hybrid DFT (HSE06) run on xenotime-type dysprosium arsenate, (110) surface plane, thickness t = 5.0 Å finished: VBM depth below vacuum = 8.77 eV
DFT (PBEsol) run on Ta4NbW5 in Cmmm (remark: doubtful) finished: alloy formation enthalpy from the I4/mmm parent compounds Ta2W3 and Ta2Nb3 = 4.316 meV/atom
MS1 run on trigonal Au3Ag7In2 intermetallic in P3m1, no. 156, Au_i⁰ center, 48-atom supercell finished: DOS within ~0.4 eV of EF = 0.298 states/eV per atom
PET-MAD-S 1.6+D3(BJ) (machine-learned potential) run on trigonal radium cadmium antimonide RaCd2Sb2 in P-3m1, no. 164, Ag_Cd center, sublattice concentration 1/12 finished: ΔE_sub = 0.60 eV